Compound	Case	Theory	ΔE$_{pot}$ at 6.76 fs [eV]	ΔE$_{pot}$ at 14.83 fs [eV]	ΔE$_{pot}$ at 23.83 fs [eV]	ΔE$_{pot}$ at 35.83 fs [eV]	ΔE$_{pot}$ at 49.33 fs [eV]
p(2×2)-reconstructed Si(100) slab (initially adsorbate-free, tilted dimers) with HF added at an areal density of 0.8 nm⁻²	recoil ejection of F from the surface, kick along the outward normal to the F atom, which has 1 F-Si bond to the surface and is outermost, 1.18 nm² cell at 0 K, one trajectory after a recoil of 6.822 eV	r2SCAN molecular dynamics	1.54	3.18	4.26	5.07	5.49